HSEsol gives KAs3O6 (P21) a V/N of 19 Å³/atom.

r²SCANh predicts that K15AgN16O16F32 (Cm) has a theoretical band gap with SOC of 2.88 eV, a mass density of 2.40 g/cm^3 and an energy above the convex hull of competing phases of 25 meV per atom.

HSE06 gives F15H12In2MgN3Zn4 (C2) a theoretical electronic band gap of 4.8 eV.

TASK predicts that BaGa2Mg2N4 (P4/m) has a theoretical difference between the minimum direct gap and the fundamental gap with the TASK functional of 0.00 eV.